Calculated properties

Within PBEsol, the (001) face of Pb3 S2 Se1 (Immm, no. 71) (t$_{film}$ = 6.3 Å) is found to have a work function of 4.15 eV.

Within LDA, the (11-20) face of ordered Ga$_{0.6}$In$_{0.4}$Sb (R3m, no. 160) (t$_{film}$ = 6.7 Å) is found to have an ionization potential of 4.70 eV.